Simulation summary

With DFT (r2SCAN), we obtain for a Σ = 7 (123) CSL boundary in molybdenum (cell multiplied by 2) with S inserted at interstitial position 1 and O in place of the tightly packed Mo atom a segregation energy normalised per defect of -2.21 eV, a grain boundary energy of 0.116 J/m2, a grain-boundary free volume of 0.767 angstrom and a specific GB resistivity γ of 1.016 fΩ m². Calculations on oxygen on a -4.8% strained iridium (111) surface with a layer of osmium just beneath the top atomic layer with BEEF-vdW (Quantum ESPRESSO) yield a ΔE<sub>ads</sub>(O, θ = 1/4 ML) of -1.20 eV, an energy of adsorption of additional oxygen from 1/4 up to 1/2 monolayer coverage of -0.594 eV, a ΔΦ at 1/4 ML of 0.68 eV and a perpendicular O–substrate stretch at θ = 1/4 ML of 501 cm⁻¹. Calculations on the Sb-doped a-Ti<sub>0.50</sub>(Si,Ge)0.50/Si<sub>0.5</sub>Ge<sub>0.5</sub> contact (sample 9, dopant on Ge site 4 in plane 4, with 1 Ge and 3 Si neighbors) with r2SCAN (VASP, relaxed, spin orbit: False) yield an impurity segregation energy from the bulk of -0.347 eV, a change in electron Schottky barrier height of -0.564 eV and a volume expansion caused by the dopant of 13.3 Å³. With OrbMol (a learned potential, on PBE0 structures), we obtain for the insertion of SnH(SiH3) into H3Si-NH2 a precursor complex binding energy of 77.52 kJ mol⁻¹, a ΔE‡ for insertion of 51.99 kJ mol⁻¹ and a reaction energy ΔE of -37.70 kJ mol⁻¹. With r2SCAN (our DFT code, four layers), we obtain for the monolayer Rh/Pt(111) surface with adsorbed oxygen a ΔE<sub>ads</sub>(O, θ = 1/4 ML) of -2.71 eV, an energy of adsorption of additional oxygen from 1/4 up to 1/2 monolayer coverage of -2.18 eV, an O adsorption energy (θ = 1/2 → 1 ML) of -1.70 eV and a perpendicular O–substrate stretch at θ = 1/4 ML of 434 cm⁻¹. Calculations on Ga migration along the Si⁰-Si³⁺-O path at a rough Si(001)/SiO<sub>2</sub> interface under +0.4% strain (entry 1, Si-Si bond length 2.35 Å, Si-O-Si angle 115°) with PET-MAD (a learned potential) yield a hop reaction energy (E<sub>FS</sub> − E<sub>IS</sub>) of 1.37 eV and an E<sub>mig</sub> of 1.41 eV. Calculations on a Σ5(310) grain boundary in Cu with S in hole 1, in a 2-fold cell with PET-MAD (a learned potential, grain ang: 18, relaxed ang: 13) yield a segregation energy normalised per defect of -0.52 eV and a grain-boundary free volume of 0.561 angstrom. Calculations on the pathway for AlI insertion into the H<sub>3</sub>Si-SiH<sub>3</sub> bond with OrbMol (a learned potential, on PBE0 structures) yield a ΔE‡ for insertion of 137.82 kJ mol⁻¹, a reaction energy ΔE of -56.15 kJ mol⁻¹ and a singlet-to-triplet excitation energy of the inserting species of 121.99 kJ mol⁻¹. With DFT (r2SCAN), we obtain for B for Si in plane 4 (site 1, with 4 Si as neighbours) at a contact of amorphous Ti0.50Si0.50 on Si, sample 6 a volume expansion caused by the dopant of -11.0 Å³, an energy left over after taking out the dopant atom of 0.00012 eV and a magnitude of the volume change remaining once the dopant is removed of 0.043 Å³. With a tunnelling model on r2SCAN (VASP, relaxed), we obtain for In for Ge in plane 2 (site 3, with 1 Ge and 3 Si as neighbours) at a contact of amorphous Ti0.33(Si,Ge)0.67 on Si0.5Ge0.5, sample 3 a log base 10 of the area-specific contact resistance in Ω cm² of -9.12. Calculations on Ga replacing Si in atomic plane 1 of the interface between amorphous Ti<sub>0.50</sub>Si<sub>0.50</sub> and Si (site 5, coordinated to 1 Ti and 4 Si, wide sample 6) with r2SCAN (VASP, relaxed) yield an impurity segregation energy from the bulk of -1.01 eV, a change in electron Schottky barrier height of 0.0527 eV and a volume expansion caused by the dopant of 6.33 Å³. With r2SCAN (VASP, relaxed), we obtain for the P-doped a-Ti<sub>0.50</sub>(Si,Ge)0.50/Si<sub>0.5</sub>Ge<sub>0.5</sub> contact (sample 6, dopant on Ge site 3 in plane 4, with 1 Ge and 3 Si neighbors) an impurity segregation energy from the bulk of -0.559 eV, a change in electron Schottky barrier height of -0.567 eV and a volume expansion caused by the dopant of -3.02 Å³. Calculations on a Σ5(210) grain boundary in Mo with C in hole 3 with PET-MAD (a learned potential) yield a segregation energy normalised per defect of -2.17 eV and a grain-boundary free volume of 0.414 angstrom. With the mean of r2SCAN and BEEF-vdW, we obtain for oxygen on a monolayer of Al on Mo on Al(111) a ΔE<sub>ads</sub>(O, θ = 1/4 ML) of -4.18 eV, an energy of adsorption of additional oxygen from 1/4 up to 1/2 monolayer coverage of -4.46 eV, an O adsorption energy (θ = 1/2 → 1 ML) of -5.19 eV, a ΔΦ at 1/4 ML of 0.05 eV, a perpendicular O–substrate stretch at θ = 1/4 ML of 375 cm⁻¹ and a swap energy of the two topmost layers of the oxygen-covered surface of 0.99 eV/atom. With PET-MAD (a learned potential), we obtain for a (10-14) ruthenium grain boundary decorated with an interstitial S atom in void 2 and a substitutional C atom on the dilated lattice site a segregation energy normalised per defect of -0.493 eV, a grain boundary energy of 0.975 J/m2 and a grain-boundary free volume of 0.990 angstrom. Calculations on Pb hopping along O-Si⁴⁺-O at a Si(110)/SiO2 interface, model A (around 8: Si-O-Si 129° and 153°) at +4.0% strain with hybrid DFT (HSE06) yield a defect formation energy E<sub>form</sub>, taking the atom in crystalline silicon as the reference of 2.13 eV and a hop reaction energy (E<sub>FS</sub> − E<sub>IS</sub>) of -0.756 eV. Calculations on a 2-fold supercell of the Σ5(210) boundary in Cu with C segregated interstitially at positions 1 and 2 with LDA (CP2K, on a learned potential's structure) yield a specific GB resistivity γ of 0.6734 fΩ m². Calculations on O<sub>2</sub> on Ag(111) with no preadsorbed species with BEEF-vdW (Quantum ESPRESSO, free layers: 2, k points: 12, layers: 4) yield an O<sub>2</sub> dissociation energy barrier ΔE‡ of 1 eV, an energy change on dissociative chemisorption of O<sub>2</sub> of -0.303 eV and a φ of the starting surface before O<sub>2</sub> is added of 4.64 eV. Calculations on the arsenic impurity occupying silicon site 1 in plane 2, surrounded by 4 Si, at an amorphous Ti<sub>0.50</sub>Si<sub>0.50</sub> contact on silicon (sample 1) with a tunnelling model on r2SCAN (our DFT code, unrelaxed) yield a log base 10 of the area-specific contact resistance in Ω cm² of -9.46. With LDA (CP2K, on a learned potential's structure), we obtain for a (10-12) grain boundary in Ru with interstitial O at site 1 and substitutional O at the loose site a specific GB resistivity γ of 0.7106 fΩ m². Calculations on the Sb-on-Ge substitution with 2 Ni and 3 Ge neighbours in the film of the a-Ni<sub>0.50</sub>Ge<sub>0.50</sub>-on-Ge contact (site 2, sample 3) with PET-MAD (a learned potential, unrelaxed) yield an impurity segregation energy from the bulk of -0.731 eV. Calculations on Na hopping along O-Si⁴⁺-O at a Si(001)/SiO2 interface, model A (around 3: Si-O-Si 124° and 162°) with PET-MAD (a learned potential) yield a defect formation energy E<sub>form</sub>, taking the atom in crystalline silicon as the reference of -0.678 eV and an E<sub>mig</sub> of 0.0112 eV. Calculations on the Ru bicrystal boundary on (11-21) with r2SCAN (VASP, on a learned potential's structure, mesh ang: 32) yield a grain boundary energy of 1.02 J/m2. With PET-MAD (a learned potential), we obtain for O hopping along Si¹⁺-BH(for O)-Ge(for Si⁴⁺) at a Si(110)/SiO2 interface, model D (across 27: Si-O-Si 158°) a defect formation energy E<sub>form</sub>, taking the atom in crystalline silicon as the reference of -0.81 eV and a hop reaction energy (E<sub>FS</sub> − E<sub>IS</sub>) of 0.448 eV.